Within DFT (r2SCAN), La2IrSn3 in Cm is found to have an elastic constant (C44) of 32.0 GPa, an elastic constant (C55) of 19.3 GPa, an elastic constant (C66) of 30.7 GPa, an elastic constant (C15) of -5.8 GPa, an elastic constant (C25) of 9.5 GPa and an elastic constant (C35) of -2.5 GPa.

NiPtB2O6 in R-3, #148 was studied in r2SCAN+U, where its elastic constant (C15) equals 13.9 GPa.